crystal & space group & case & functional & remark & result \\
\hline
rutile TiO2 & P42/mnm & Tc on Ti's site, charge +1, spin 1, about C2 symmetry, nucleus: Tc with 6 O at 1.85 to 2.04 Å, part of the defect and with the most spin & HSE06 & transition-metal guests' couplings missed their lab check; the orbital term is left out, and may be large & ⁹⁹Tc principal hyperfine coupling constant of smallest magnitude -200 MHz; middle-magnitude principal component of the technetium-99 hyperfine interaction -392 MHz; largest-magnitude principal value of the ⁹⁹Tc hyperfine tensor -401 MHz; core spin-polarization term in the contact hyperfine coupling of technetium-99 -81.1 MHz \\
Al$_2$O$_3$ (amorphous, 7.2 surface OH per nm²) & - & F atom (in a molecule with no bond to the surface; bonded to C; F-C 1.31 Å; one of 4 alike) of intact adsorbed hexafluorobutadiene, at a coverage of 0.90/nm² & PBEsol ΔSCF on r2SCAN+rVV10 geometries & its lab check passed, but had no case like this; one small patch, and a learned potential made the glass; the surface is metastable, as it has a lower form & BE(F 1s) relative to E$_{vac}$ of the surface prior to adsorption (single-line experimental calibration) 693.34 eV \\
wurtzite GaN & P63mc & Li on Ga's site next to Zn on Ga's site, net spin 2 μB at charge +1 and 1 μB at charge 0 & DD-r2SCAN & the carrier changes its orbital on the way; from an extrapolated curve; such barriers missed their lab check, and real ones can be far lower & E$_b$,p (classical, CC diagram, q = 0 before capture) 0.00 eV \\
the reaction Al(acac)Cl2* → AlCl2* + acac* on Al/Cu-terminated η2-CuAl(001) (axes b < c < a) & - & acac: acetylacetonate & rev-vdW-DF2 & this method puts whole depositions too far uphill & reaction energy at infinite separation of the adsorbed species 0.91 eV \\
α-germanium selenide & - & substitutional gold impurity at the germanium site & DD-RSH-CAM & spin-orbit coupling matters here, and is left out; may be too deep; less sure for a partly filled d or f shell; this method missed its lab check & ε(−/0) − E$_v$ 0.15 eV; E$_c$ − ε(−/0) 1.16 eV \\
amorphous indium gallium zinc oxide with an atomic ratio of In:Ga:Zn = 1:3:2 & - & Ga atom (bonded to 4 O at 1.83 to 1.85 Å) (the higher in coupling of 2 such), quenched structure 8, no defects & HSE06 on r2SCAN geometries & such values missed their lab check; a learned potential made the glass & C_Q (e²qQ/h) of ⁷¹Ga 22.1 MHz \\
AlSb & F-43m & Co on Al's site, charge -1, 3 unpaired electrons, no free-carrier scattering, 1e20 defects/cm³ & r2SCAN + T-matrix and Boltzmann transport & this method missed its lab check on dopants that give free carriers; the defect's scattering is probably a little low; leaves out scattering by the defect's spin or reorientation & reduction in lattice thermal conductivity at 300 K 29 %; increase in thermal resistivity at 300 K 6.7 m K/kW \\
HI adsorbed on Ir(111) precovered with 7.8 Cl per nm² & - & 1.03 nm² cell & rev-vdW-DF2 & this method missed its lab check on clean surfaces; the layer rearranges into a higher form than its reference, and a lower one may exist; the search may have missed a lower arrangement of the layer & E$_{ad}$ (negative = bound) -0.37 eV \\